DFT results

Sr3Si2As4 (C2/c, No. 15); r2SCAN+rVV10; work of adhesion to Ag(001) (r2SCAN+rVV10): 1.12 J m⁻²
zircon-type tantalum orthoborate, partner: Ag(001), face: (1 0 0); r2SCAN+rVV10; work of adhesion to Ag(001) (r2SCAN+rVV10): 0.81 J m⁻²
Ca2PI (R-3m, No. 166); r2SCAN+rVV10; work of adhesion to Ag(001) (r2SCAN+rVV10): 0.31 J m⁻²; γ_int with Ag(001) (r²SCAN+rVV10): 1.44 J m⁻²; ratio of work of adhesion to work of cohesion for the interface with Ag(001) (DFT, r2SCAN+rVV10): 0.12
CaHI (P4/nmm); r2SCAN+rVV10; work of adhesion to Ag(001) (r2SCAN+rVV10): 0.40 J m⁻²; γ_int with Ag(001) (r²SCAN+rVV10): 1.01 J m⁻²; ratio of work of adhesion to work of cohesion for the interface with Ag(001) (DFT, r2SCAN+rVV10): 0.15